Simulation summary

formula; system; functional; remark; result
(0001) LaF₃ surface; reaction LaH* + F* + SiH4(g) → LaH2* + SiH3F(g) at a top La atom (originally bonded to 9 F), in-plane supercell area: 1.33 nm2; RPBE//r2SCAN+rVV10; not checked against measurements; energy change on ligand uptake 1.22 eV
aqueous conversion of [SiO(H2SiO4)(H3SiO4)(OH)]²⁻ (tetrahedral, singlet, ligand bound by 2 O, protonated at O ×5) to [Si(H2SiO4)(H3SiO4)(OH)3]²⁻ (trigonal bipyramidal, singlet, ligand bound by 2 O, protonated at O ×5); "balanced by liquid water; ligand, in any protonation state: silicate"; LC-ωPBE-D3(BJ)/SMD//B3LYP-D4 with no outer waters; not checked against measurements; ΔG° at 25 °C 30.1 kJ mol⁻¹
decomposition of adsorbed Ti(NH₂)(HI)I₂ to adsorbed Ti(NH₂)I₂ and adsorbed HI on N/Ti-terminated TiN(100); -; harmonic transition-state theory on optB88-vdW//rev-vdW-DF2; "the same calculation in rev-vdW-DF2 missed its lab check on barriers; a bond is so stretched that an adsorbate may be little more than its pieces; the path may not begin at the reactant's pose"; "log10 of the forward rate coefficient in s⁻¹ at 200 °C 10.8; log10 of the forward rate coefficient in s⁻¹ at 300 °C 11.1; log10 of the forward rate coefficient in s⁻¹ at 400 °C 11.3"
isolated GaN(112̄0) slab of 10 cation planes built from the P6_3mc wurtzite phase; H₂O coverage of 4 per 29 Å² on each side; PBEsol on r2SCAN+rVV10 geometries; the same calculation in r2SCAN+rVV10 missed its lab check; "surface energy γ (mean of both faces, relative to the crystal and free H2O at 0 K) -1.44 J m⁻²; mean H₂O uptake energy per molecule, relative to the adsorbate-free film (negative if downhill) -1.476 eV"